Formula & Method & Energy relative to the starting structure [eV] \\
\hline
Si: silicon with 3 B added and 4 Si removed, in charge state −2, structure b1d139 & PBEsol & -2.39 \\